DFT results

dicalcium aluminate in Ima2, point defect Ti_Ca, substituted fraction x = 1/8
functional: GGA-PBEsol
calculated widest band gap in the vicinity of the Fermi level: 3.532 eV
calculated gap between the highest occupied and lowest unoccupied levels: 0.078 eV

Sr3Co2RhIr3Ge6 in F222
functional: GGA-PBEsol
E_f: -0.61 eV/atom